{"compound": "SiGe2N4", "space_group": "P21/m", "system": "at 4 GPa", "method": "WC", "calculated band gap [eV]": 3.11}
{"compound": "orthorhombic CoCuNb", "space_group": "Imma", "system": "under biaxial strain of -1.6% in the (001) plane", "method": "r²SCAN", "calculated band gap [eV]": 0.00}